Simulation summary

r2SCAN meta-GGA run on KBa3TaO6 [R-3c] finished: DOS effective mass m_d* of the conduction band = 2.8 m₀, effective density of states in the conduction band at room temperature = 1.2e+20 cm^-3, energy separation to the next conduction band = 0.24 eV, hole mass = 7.6 m₀, hole density-of-states effective mass = 19 m₀, hole effective density of states (Nv) at room temperature = 2.1e+21 cm^-3
r2SCAN+rVV10 run on C16H20O2P2 [P21/c] finished: DOS effective mass m_d* of the conduction band = 9.2 m₀, effective density of states in the conduction band at room temperature = 7e+20 cm^-3, energy separation to the next conduction band = 0.00 eV, hole mass = 5.4 m₀, hole density-of-states effective mass = 6.2 m₀, hole effective density of states (Nv) at room temperature = 3.9e+20 cm^-3
r2SCAN meta-GGA run on Ba5Sb2O10 [Cmc21] finished: DOS effective mass m_d* of the conduction band = 0.46 m₀, effective density of states in the conduction band at room temperature = 7.7e+18 cm^-3, energy separation to the next conduction band = 0.31 eV, hole mass = 31 m₀, hole density-of-states effective mass = 17 m₀, hole effective density of states (Nv) at room temperature = 1.8e+21 cm^-3
r2SCAN+rVV10 run on ScAgBaTe3 [No. 63] finished: DOS effective mass m_d* of the conduction band = 0.86 m₀, effective density of states in the conduction band at room temperature = 2e+19 cm^-3, energy separation to the next conduction band = 0.08 eV, hole mass = 0.39 m₀, hole density-of-states effective mass = 0.44 m₀, hole effective density of states (Nv) at room temperature = 7.3e+18 cm^-3
r2SCAN meta-GGA run on CsH2F3 [No. 19] finished: DOS effective mass m_d* of the conduction band = 0.52 m₀, effective density of states in the conduction band at room temperature = 9.3e+18 cm^-3, energy separation to the next conduction band = 1.06 eV, hole mass = 36 m₀, hole density-of-states effective mass = 22 m₀, hole effective density of states (Nv) at room temperature = 2.5e+21 cm^-3
r2SCAN+U run on CrBO3 [R-3c] finished: DOS effective mass m_d* of the conduction band = 3.2 m₀, effective density of states in the conduction band at room temperature = 1.4e+20 cm^-3, separation between the lowest conduction band and the next one of the same spin = 0.35 eV, opposite-spin CB edge relative to the overall CB minimum = 0.66 eV, hole mass = 2.4 m₀, hole density-of-states effective mass = 4.9 m₀
r2SCAN+rVV10 run on C14H11ClN2O4S [P21] finished: DOS effective mass m_d* of the conduction band = 3.3 m₀, effective density of states in the conduction band at room temperature = 1.5e+20 cm^-3, energy separation to the next conduction band = 0.20 eV, hole mass = 7.6 m₀, hole density-of-states effective mass = 7.5 m₀, hole effective density of states (Nv) at room temperature = 5.1e+20 cm^-3
r2SCAN+U run on VY2O5 [No. 19] finished: DOS effective mass m_d* of the conduction band = 6.4 m₀, effective density of states in the conduction band at room temperature = 4e+20 cm^-3, separation between the lowest conduction band and the next one of the same spin = 0.00 eV, opposite-spin CB edge relative to the overall CB minimum = 0.73 eV, hole mass = 8.0 m₀, hole density-of-states effective mass = 7.5 m₀
r2SCAN meta-GGA run on IrN2 [P21/c] finished: DOS effective mass m_d* of the conduction band = 4.9 m₀, effective density of states in the conduction band at room temperature = 2.7e+20 cm^-3, energy separation to the next conduction band = 0.12 eV, hole mass = 0.45 m₀, hole density-of-states effective mass = 0.97 m₀, hole effective density of states (Nv) at room temperature = 2.4e+19 cm^-3
r2SCAN+rVV10 run on C16H12N2S2 [No. 11] finished: DOS effective mass m_d* of the conduction band = 5.2 m₀, effective density of states in the conduction band at room temperature = 3e+20 cm^-3, energy separation to the next conduction band = 0.00 eV, hole mass = 2.6 m₀, hole density-of-states effective mass = 2.8 m₀, hole effective density of states (Nv) at room temperature = 1.2e+20 cm^-3
r2SCAN+rVV10 run on AcCeK2Se4 [No. 10] finished: DOS effective mass m_d* of the conduction band = 15 m₀, effective density of states in the conduction band at room temperature = 1.5e+21 cm^-3, separation between the lowest conduction band and the next one of the same spin = 0.00 eV, hole density-of-states effective mass = 26 m₀, hole effective density of states (Nv) at room temperature = 3.3e+21 cm^-3, separation of the two highest valence bands in the VBM spin channel = 1.49 eV
r2SCAN+rVV10 run on C6H7BrO4 [P21] finished: DOS effective mass m_d* of the conduction band = 16 m₀, effective density of states in the conduction band at room temperature = 1.6e+21 cm^-3, energy separation to the next conduction band = 0.00 eV, hole mass = 6.3 m₀, hole density-of-states effective mass = 8.2 m₀, hole effective density of states (Nv) at room temperature = 5.9e+20 cm^-3
r2SCAN meta-GGA run on SmKFr2F6 [No. 225] finished: DOS effective mass m_d* of the conduction band = 0.42 m₀, effective density of states in the conduction band at room temperature = 6.9e+18 cm^-3, energy separation to the next conduction band = 1.68 eV, hole mass = 4.6 m₀, hole density-of-states effective mass = 34 m₀, hole effective density of states (Nv) at room temperature = 5e+21 cm^-3
r2SCAN meta-GGA run on Sr4GaTaO8 [Cmmm] finished: DOS effective mass m_d* of the conduction band = 1.5 m₀, effective density of states in the conduction band at room temperature = 4.4e+19 cm^-3, energy separation to the next conduction band = 0.32 eV, hole mass = 1.9 m₀, hole density-of-states effective mass = 3.0 m₀, hole effective density of states (Nv) at room temperature = 1.3e+20 cm^-3
r2SCAN meta-GGA run on IrBa3LiO6 [No. 15] finished: DOS effective mass m_d* of the conduction band = 8.1 m₀, effective density of states in the conduction band at room temperature = 5.8e+20 cm^-3, separation between the lowest conduction band and the next one of the same spin = 0.00 eV, hole mass = 26 m₀, hole density-of-states effective mass = 15 m₀, hole effective density of states (Nv) at room temperature = 1.4e+21 cm^-3
r2SCAN+rVV10 run on ThGaInCl6 [No. 163] finished: DOS effective mass m_d* of the conduction band = 12 m₀, effective density of states in the conduction band at room temperature = 9.8e+20 cm^-3, energy separation to the next conduction band = 0.00 eV, hole mass = 1.6 m₀, hole density-of-states effective mass = 1.9 m₀, hole effective density of states (Nv) at room temperature = 6.4e+19 cm^-3